Calculated properties

With B2GP-PLYP-D3(BJ)//ωB97X-D3(BJ), we obtain for the gas-phase dissociative ionization e⁻ + Rh(thd)(CO) → Rh(CO) + thd⁺ (rearranged) + 2 e⁻ (thd: 2,2,6,6-tetramethyl-3,5-heptanedionato) (remark: not checked against measurements) a thermochemical threshold energy at 0 K of 9.57 eV.
Calculations on the gas-phase dissociative ionization e⁻ + SeH(iPr) → SeH + iPr⁺ + 2 e⁻ with r²SCAN-D4//ωB97X-D3(BJ) (remark: not checked against measurements) yield a thermochemical threshold energy at 0 K of 9.78 eV.
Calculations on the gas-phase dissociative electron attachment e⁻ + ZrCl3(NHMe) → ZrCl3 + NHMe⁻ with CCSD(T)//ωB97X-D3(BJ) (remark: not checked against measurements) yield a thermochemical threshold energy at 0 K of 3.67 eV.
Calculations on the gas-phase ion-pair formation e⁻ + HfMe4 → HfMe3⁺ + CH3⁻ + e⁻ with PBE0-D3(BJ)//ωB97X-D3(BJ) (remark: not checked against measurements) yield a thermochemical threshold energy at 0 K of 9.67 eV.
With CCSD(T)//ωB97X-D3(BJ), we obtain for the dissociative attachment process e + MnOCl₂ → Cl + MnOCl⁻ in the gas phase (remark: not checked against measurements; some of this molecule's thresholds have a large triples correction; spin-contaminated) a thermochemical threshold energy at 0 K of 0.19 eV.
Calculations on the GaBr₃⁻/GaBr₃(py) DEA channel (gas phase, intact pyridine as the neutral fragment) (py: pyridine) with ωB97M-V//ωB97X-D3(BJ) (remark: not checked against measurements) yield a thermochemical threshold energy at 0 K of -0.63 eV.
Calculations on the gas-phase dissociative electron attachment e⁻ + Mo(NtBu)2Br2 → Mo(NtBu)Br2 + NtBu⁻ with ωB97M-V//ωB97X-D3(BJ) (remark: not checked against measurements; the double hybrid and the other functionals disagree) yield a thermochemical threshold energy at 0 K of 3.91 eV.
With r²SCAN-D4//ωB97X-D3(BJ), we obtain for the gas-phase dissociative ionization e⁻ + HfH2 → HfH⁺ + H + 2 e⁻ (remark: not checked against measurements) a thermochemical threshold energy at 0 K of 9.76 eV.
With ωB97M-V//ωB97X-D3(BJ), we obtain for the F-loss channel giving CF₃OCCF₂⁻ in DEA to gaseous CF₃OCF=CF₂ (parent molecule: perfluoro(methyl vinyl ether)) (remark: not checked against measurements) a thermochemical threshold energy at 0 K of 2.48 eV.
With B2GP-PLYP-D3(BJ)//ωB97X-D3(BJ), we obtain for the gas-phase dissociative ionization e⁻ + AlMe(NMe2) → Al(NMe2) + CH3⁺ + 2 e⁻ (remark: not checked against measurements) a thermochemical threshold energy at 0 K of 11.40 eV.
Calculations on the fragmentation of gaseous CuF(OH) into CuF and OH⁻ upon electron capture with B2GP-PLYP-D3(BJ)//ωB97X-D3(BJ) (remark: not checked against measurements; the double hybrid and the other functionals disagree) yield a thermochemical threshold energy at 0 K of 0.46 eV.
Calculations on electron-impact ion-pair formation from gas-phase MoH₅ giving rearranged MoH₄⁺ and H⁻ with r²SCAN-D4//ωB97X-D3(BJ) (remark: not checked against measurements) yield a thermochemical threshold energy at 0 K of 9.50 eV.
Calculations on the gas-phase dissociative ionization e⁻ + AlH3(OMe2) → AlH3⁺ + Me2O + 2 e⁻ with PBE0-D3(BJ)//ωB97X-D3(BJ) (remark: not checked against measurements) yield a thermochemical threshold energy at 0 K of 11.17 eV.
Calculations on the gas-phase dissociative ionization e⁻ + AlH3(SMe2) → AlH2(SMe2)⁺ + H + 2 e⁻ with B2GP-PLYP-D3(BJ)//ωB97X-D3(BJ) (remark: not checked against measurements) yield a thermochemical threshold energy at 0 K of 9.01 eV.
Calculations on the gas-phase ion-pair formation e⁻ + GeCl2(OtBu) → GeCl2⁻ + OtBu⁺ (rearranged) + e⁻ with PBE0-D3(BJ)//ωB97X-D3(BJ) (remark: not checked against measurements) yield a thermochemical threshold energy at 0 K of 6.16 eV.
With B2GP-PLYP-D3(BJ)//ωB97X-D3(BJ), we obtain for the gas-phase dissociative electron attachment e⁻ + GeMeF2 → GeF2⁻ + CH3 (remark: not checked against measurements) a thermochemical threshold energy at 0 K of 0.26 eV.